compound  symmetry  system  functional  remark  formation energy from the elements [eV atom⁻¹]  lab value
Hf$_{3}$N$_{8}$Si$_{3}$  P$\bar{6}$  -  PBE  -  -1.10  -
BiCl$_{6}$K$_{2}$Rb  Fm$\bar{3}$m  -  PET-MAD-S 1.6 (machine-learned potential)  -  -1.74  -
Al$_{2}$Bi$_{2}$Ga$_{3}$Sb$_{3}$  R3m  -  PBEsol  -  -0.02  -
Ba$_{2}$O$_{6}$RuTi  P4/mmm  -  r2SCAN  doubtful: it includes the strain energy of another functional's geometry  -2.72  -
Al$_{4}$AsP$_{3}$  Amm2  -  PET-OMAD-S (machine-learned potential)  -  -0.53  -
LiGaO$_{2}$ (lithium metagallate)  P4/mmm  -  MACE-MPA-0 (machine-learned potential)  -  -1.94  -
CuGaSe$_{2}$ (CGSe)  I4$_{1}$/amd  -  PBE  -  -0.26  CuGaSe2 (I-42d): formation enthalpy -316.6 kJ/mol
BaFe$_{2}$O$_{6}$Zr  P4/mmm  -  PW91  doubtful: it includes the strain energy of another functional's geometry  -2.08  -
MgS$_{3}$Ti  P1  -  AM05  -  -1.23  -
N$_{2}$OSiTi  Cc  -  r2SCAN  doubtful: it includes the strain energy of another functional's geometry  -1.93  -
ilmenite-type lithium metaniobate  -  -  PBEsol  doubtful: it includes the strain energy of another functional's geometry  -2.69  LiNbO3 (hexagonal, R3c): formation enthalpy -1365.2 kJ/mol (298 K)
Ag2Br3  R-3c  -  LAK  doubtful: it includes the strain energy of another functional's geometry  -0.58  -
NaCuCdTe2  P-4m2  -  PBE+D3(BJ)+SOC  doubtful: it includes the strain energy of another functional's geometry  -0.23  -
Hf4TiS2Se8  P3m1  -  PBE+D3(BJ)  -  -1.35  -
Ga$_{2}$NP  P3m1  -  LDA  doubtful: it includes the strain energy of another functional's geometry  0.00  -
CPb3  Pm  -  LDA  doubtful: it includes the strain energy of another functional's geometry  0.71  -
CNTaW  R3m  -  SevenNet-0 (machine-learned potential)  -  -0.36  -
ScTe  P63/mmc  -  revTPSS  doubtful: it includes the strain energy of another functional's geometry  -1.24  -
SSe$_{3}$Ti$_{2}$  Cm  -  LDA  -  -1.33  -
In$_{2}$NP  P3m1  -  r2SCAN  doubtful: it includes the strain energy of another functional's geometry  -0.08  -
Ge$_{3}$O$_{8}$Si  C2  -  LAK  doubtful: it includes the strain energy of another functional's geometry  -2.09  -
MoN$_{2}$Nb  P3m1  -  PBEsol  -  -0.93  -
WNbS2Se2  P-6m2  -  PBE  doubtful: it includes the strain energy of another functional's geometry  -0.78  -
MoN$_{3}$TiZr  P3m1  -  PET-OMat-S (machine-learned potential)  -  -1.23  -
Al$_{6}$N$_{5}$P  P3m1  -  PBEsol  -  -1.15  -
BiOF  Pbcm  -  r2SCAN  -  -1.97  -
HgS (mercury(II) sulfide)  P6$_{3}$mc  initialized in form 2 of P63mc  r2SCAN  doubtful  -0.19  HgS (phase not stated): formation enthalpy -13.9 kcal/mol (298 K)
Nb$_{2}$S$_{8}$TiW  Cm  -  PBEsol  -  -0.85  -
PbZnF4  Cmc21  -  PET-MAD-S 1.6 (machine-learned potential)  -  -2.61  -
Sn2CSi5  Cmm2  -  SCAN  doubtful: it includes the strain energy of another functional's geometry  0.38  -
MgO$_{5}$Sn$_{2}$  Cmcm  -  SevenNet-l3i5 (machine-learned potential)  -  -1.88  -
CaMgPt3O8  R3m  -  MACE-MPA-0 (machine-learned potential)  -  -1.42  -